Calculated properties

LiNbO₂ in P6₃/mmc, #194, gap: HSE06, wavelength: 800, thickness: 500
functional: r2SCAN with independent particles and HSE06's gap, at 800 nm
refractive index at 800 nm (for photon energies below the direct gap): 2.913
double refraction at 800 nm (if that is longer than the direct-gap wavelength): 1.110

Mg₂Ge₂As₃P in C2, #5, gap: own, wavelength: 800, thickness: 500
functional: r2SCAN with independent particles and r2SCANh's gap, at 800 nm
refractive index at 800 nm (for photon energies below the direct gap): 3.22
double refraction at 800 nm (if that is longer than the direct-gap wavelength): 0.100